DFT results

Task: estimate the r²SCAN+rVV10 result for the (100) surface of Y5Sb4S (I4/m) (ending in YSb over Sb).
Answer: E_vac − EF 3.89 eV

Task: estimate the r2SCAN meta-GGA result for the (100) surface of Ti5AlSb2 (I4/mcm) (ending in Ti over Sb).
Answer: surface formation energy 1.58 J/m^2

Q: What does r²SCAN with HSE06 band edges give for an In-on-Bi antisite (In_{Bi}) in Bi3In5S12 (#12) (site 4i at 0.45 0 0.29, in the growth that favours it most) (remark: further charges may be stable)?
A: The formation energy (EF = Eg/2) is 0.60 eV.

Q: What does r²SCAN with HSE06 band edges give for a Cu dopant on a Be site (Cu_{Be}) in wurtzite BeTe (#186) (in the growth that favours it most) (remark: further charges may be stable)?
A: The formation energy (EF = Eg/2) is -0.37 eV.